Computed values

| compound | space group | case | method | d(P–Be) for the 3 closest Be atoms [Å] | P–Be stretching force constant for the 3 nearest Be neighbors [eV/Å²] | d(P–Be) for the 4th nearest Be atom [Å] | k_stretch(P–Be) for the 4th nearest Be [eV/Å²] |
|---|---|---|---|---|---|---|---|
| wurtzite BeO | No. 186 | P_O defect, charge state -1 | r2SCAN meta-GGA | 1.91 | 15.0 | 1.93 | 13.4 |